First-principles data

Mn3Pd12Ga (P4/mmm) by DFT-r2SCAN → elastic shear modulus 49.9 GPa, E 136 GPa, Poisson's ratio 0.36, crystal density 10.6 g/cm³, bulk modulus −V(∂P/∂V) 165 GPa, elastic anisotropy index Aᵁ 1.7
Sr$_2$GaSnN (P2$_1$/m, monoclinic) by r2SCAN+rVV10 → bulk modulus B 49 GPa